Calculations on Pb2HfNbO6 [P4/mmm] (-1% uniaxial strain along [100]) with PBE yield an average volume per atom of 14.0 Å3/atom.

With MACE-MPA-0 (machine-learned potential), we obtain for Ag2Hg2Cl3Br [Pmm2] (remark: doubtful: it relaxed to a cell whose proportions differ from the given one's by over 8%) an average volume per atom of 29.5 Å3/atom.

Calculations on Cd3Zn3S5Se [Cm] (+1% biaxial strain in the (001) plane) with PBEsol yield an average volume per atom of 22.6 Å3/atom.

Calculations on Hf3NbC4 [Pm-3m] with PET-OMat-S (machine-learned potential) yield an average volume per atom of 12.2 Å3/atom.